Simulation summary

- an O vacancy with added H near the interface of SiO2 on the polar faces of 4H-SiC, 0.9 Å into the amorphous SiO2 from interface 1, the Si face, (0001), of 4H-SiC against SiO2: HISS (remark: one site in one model; the passivant doesn't stay bonded at the defect; the same calculation in HSE06 missed its lab check) +1/0 CTL referenced to the 4H-SiC VBM 1.88 eV, 0/-1 CTL referenced to the 4H-SiC VBM 3.07 eV